| formula | space group | case | functional | calculated band gap [eV] | expt. |
|---|---|---|---|---|---|
| Au6LiAg | Cmmm | - | HSE12 | 0.00 | - |
| quaternary Heusler MnCoNiSn | - | -1% isotropic strain within the (001) plane | HISS | 0.00 | - |
| orthorhombic P1 S2 Y3 | Immm, no. 71 | - | HSE06 | 0.00 | - |
| Zr2PtSi2 | Immm | - | HISS | 0.00 | - |
| tetragonal Be1 Mg1 P4 Pb2 | I-4, no. 82 | - | HSE06 | 0.87 | - |
| Al6PAs3Sb2 | P-4m2 | - | MN15 | 2.66 | - |
| Cu2SiS2Se | Imm2 | on the lattice of Cu2GeS2Se | MN12-SX | 1.27 | - |
| orthorhombic N1 W1 | Pnma, no. 62 | - | MS-PBEl | 0.00 | - |
| cubic ordered MgS0.25Se0.75 | Pm-3m, no. 221 | [110] axis strained by +1.6%, remaining dimensions unchanged | r2SCAN | 2.45 | - |
| trigonal Cd3 S1 Se2 | P3m1, no. 156 | - | HSE06 | 1.57 | - |
| Ni4SeO3 | I-42m | - | PBEsol | 0.00 | - |
| triclinic As1 In1 S1 Se3 | P1, no. 1 | - | PBEsol | 0.82 | - |
| tetragonal Fe1 Nb3 Rh2 | P4/mmm, no. 123 | - | HSE06 | 0.00 | - |
| tetragonal Hf8 In1 | I4/mmm, no. 139 | - | r2SCAN+SOC | 0.00 | - |
| L12 PtCu3 | - | +2% [110] uniaxial strain | rMGGAC | 0.00 | unstrained PtCu3 (ordered L1_2, Pm-3m): band gap = 0 eV (metallic, no gap) |
| monoclinic Br1 Cl2 H1 Rb4 | P2/m, no. 10 | +1% [100] uniaxial strain | evGW@r2SCAN | 6.94 | - |
| tetragonal Bi2 Mg2 Sr1 | I4/mmm, no. 139 | +1% isotropic strain within the (001) plane | MN12-SX | 0.69 | - |
| monoclinic Ge1 Mo1 O2 | C2/m, no. 12 | -3% biaxial (010) strain at constant perpendicular cell length | MGGAC | 0.00 | - |
| triclinic In2 P2 S2 Se3 Te3 | P1, no. 1 | - | HSE06 | 1.76 | - |
| tetragonal O4 Sn1 Zr1 | P-421m, no. 113 | superlattice with a 2 + 2 repeat | HSE06 | 4.49 | - |
| Hf2SiGe | Pmn21 | - | SCAN | 0.00 | - |
| monoclinic N3 Nb2 Ti2 | C2/m, no. 12 | - | HSE06 | 0.00 | - |
| monoclinic In1 O4 Ta1 | C2/m, no. 12 | +0.75% [010] uniaxial strain | r2SCAN | 4.12 | - |
| trigonal Al3 Au2 | P-3m1, no. 164 | - | HSE12s | 0.00 | - |
| monoclinic F4 O2 Os1 Rb2 | C2/m, no. 12 | - | r2SCAN+D3(BJ)-ATM | 1.65 | - |
| tetragonal Hf1 Ni2 Si2 | I4/mmm, no. 139 | P = 10 GPa | HSEsol | 0.00 | - |
| Fr5CuO2Po | P4/mmm | +1% uniaxial strain along [110] | LC-ωPBE | 6.03 | - |
| hexagonal Cd3 Cu2 Zr3 | P-62m, no. 189 | - | PBEsol | 0.00 | - |
| orthorhombic ordered Si0.5Ge0.5 | Pmma, no. 51 | +4.5% isotropic strain within the (010) plane | HSE06 | 0.26 | Si0.5Ge0.5 (alloy, amorphous): optical gap = 1.45 eV (film, hydrogenated a-Si,Ge:H, about 50 at.% Ge, glow discharge, Tauc plot) |
| Pt2Si | I4/mmm | -2.4% biaxial strain in the (100) plane | HSE06 | 0.00 | - |
| trigonal Al2 La1 Si2 | P-3m1, no. 164 | at the lattice parameters of MgAl2Si2 | sX-LDA | 0.00 | - |
| TlSbF6 | R-3m | - | r2SCAN0 | 6.64 | - |